Computed values

WC-type SeZr (P-6m2); r²SCAN; heat of formation -1.55 eV per atom
C8Cs3 (R-3m); r2SCAN+rVV10; heat of formation -0.05 eV per atom
tantalum disulfide (R-3m); rev-vdW-DF2; heat of formation -1.10 eV per atom [experiment: TaS2 (phase not stated): formation enthalpy = -1.22 eV/atom (298 K)]
bismuth zinc titanate (I4mm); r2SCAN+rVV10; heat of formation -2.00 eV per atom
CN4Ti8 (P-4m2); r²SCAN; heat of formation -1.44 eV per atom
Ir3Zn (Pm-3m); r²SCAN; heat of formation 0.05 eV per atom
TlLuS2 (R3m); r2SCAN+rVV10; heat of formation -1.68 eV per atom
Au5Ba4K (Cmcm); GGA-PBE; heat of formation -0.66 eV per atom
In4LaNi (Cmcm); r²SCAN; heat of formation -0.49 eV per atom
Ge3Nb3Ti2 (P3); LDA; heat of formation -0.60 eV per atom
Ba2F6NaRb (P2_1/c); r²SCAN; heat of formation -3.57 eV per atom
copper dichromate (C2/c); r²SCAN; heat of formation -1.53 eV per atom
α-MnAs (P63/mmc); r²SCAN; heat of formation -0.45 eV per atom [experiment: formation enthalpy = -56.9 kJ/mol (298.15 K)]
NbSiSb (P4/nmm); r²SCAN; heat of formation -0.46 eV per atom
IrPt2Y2Zr3 (Cmcm); r²SCAN; heat of formation -0.92 eV per atom
AsBrCa2 (I4_1/amd); r²SCAN; heat of formation -1.80 eV per atom